Calculated properties

gaseous CoCl2(NH3), name: amminedichlorocobalt by ωB97M-V//ωB97X-D3(BJ) => Co 3d weight in the hole orbital created by vertical ionization 80 %, Cl 3p weight in the hole orbital created by vertical ionization 14 %, Co 4s weight in the hole orbital created by vertical ionization 5 %, r_rms (ionized orbital, vertical ionization) 1.2 Å
gaseous CoO(OH)2, name: dihydroxooxocobalt by ωB97M-V//ωB97X-D3(BJ) => Co 3d weight in the hole orbital created by vertical ionization 84 %, Co 4s weight in the hole orbital created by vertical ionization 9 %, O 2p weight in the hole orbital created by vertical ionization 7 %, r_rms (ionized orbital, vertical ionization) 0.9 Å
gaseous CoF2(OH), name: difluoro(hydroxo)cobalt by ωB97M-V//ωB97X-D3(BJ) => Co 3d weight in the hole orbital created by vertical ionization 86 %, Co 4s weight in the hole orbital created by vertical ionization 8 %, F 2p weight in the hole orbital created by vertical ionization 5 %, r_rms (ionized orbital, vertical ionization) 0.8 Å
gaseous CoCp(CO)(PH3), name: carbonyl(cyclopentadienyl)(phosphine)cobalt by ωB97M-V//ωB97X-D3(BJ) => Co 3d weight in the hole orbital created by vertical ionization 64 %, C 2p weight in the hole orbital created by vertical ionization 21 %, H 1s weight in the hole orbital created by vertical ionization 5 %, r_rms (ionized orbital, vertical ionization) 1.5 Å
gaseous CoCl2(OH2), name: aquadichlorocobalt by ωB97M-V//ωB97X-D3(BJ) => Co 3d weight in the hole orbital created by vertical ionization 74 %, Cl 3p weight in the hole orbital created by vertical ionization 22 %, r_rms (ionized orbital, vertical ionization) 1.3 Å
gaseous CoCp(CO)(N2), name: carbonyl(cyclopentadienyl)(dinitrogen)cobalt by ωB97M-V//ωB97X-D3(BJ) (remark: a ground state's spin is unsure) => Co 3d weight in the hole orbital created by vertical ionization 64 %, C 2p weight in the hole orbital created by vertical ionization 21 %, N 2p weight in the hole orbital created by vertical ionization 8 %, r_rms (ionized orbital, vertical ionization) 1.5 Å
gaseous CoCp(NH3), name: ammine(cyclopentadienyl)cobalt by ωB97M-V//ωB97X-D3(BJ) => Co 3d weight in the hole orbital created by vertical ionization 92 %, C 2p weight in the hole orbital created by vertical ionization 6 %, r_rms (ionized orbital, vertical ionization) 1.0 Å
gaseous CoF(CO)3, name: tricarbonylfluorocobalt by ωB97M-V//ωB97X-D3(BJ) (remark: a ground state's spin is unsure) => Co 3d weight in the hole orbital created by vertical ionization 63 %, C 2p weight in the hole orbital created by vertical ionization 13 %, O 2p weight in the hole orbital created by vertical ionization 10 %, F 2p weight in the hole orbital created by vertical ionization 9 %, r_rms (ionized orbital, vertical ionization) 1.4 Å
gaseous CoH(CO)3, name: tricarbonylhydridocobalt by ωB97M-V//ωB97X-D3(BJ) => Co 3d weight in the hole orbital created by vertical ionization 89 %, Co 4s weight in the hole orbital created by vertical ionization 10 %, r_rms (ionized orbital, vertical ionization) 0.9 Å
gaseous Co(OMe), name: methoxocobalt by ωB97M-V//ωB97X-D3(BJ) (remark: a ground state's spin is unsure; spin-contaminated; not a one-electron transition, so may not be a spectrum's first strong band) => Co 3d weight in the hole orbital created by vertical ionization 91 %, O 2p weight in the hole orbital created by vertical ionization 7 %, r_rms (ionized orbital, vertical ionization) 0.9 Å
gaseous Co(CO)(NO)(CNMe), name: carbonyl(methyl isocyanide)(nitrosyl)cobalt by ωB97M-V//ωB97X-D3(BJ) (remark: spin-contaminated) => Co 3d weight in the hole orbital created by vertical ionization 73 %, N 2p weight in the hole orbital created by vertical ionization 12 %, O 2p weight in the hole orbital created by vertical ionization 6 %, r_rms (ionized orbital, vertical ionization) 1.3 Å
gaseous CoHCl2, name: dichlorohydridocobalt by ωB97M-V//ωB97X-D3(BJ) => Co 3d weight in the hole orbital created by vertical ionization 79 %, Cl 3p weight in the hole orbital created by vertical ionization 18 %, r_rms (ionized orbital, vertical ionization) 1.2 Å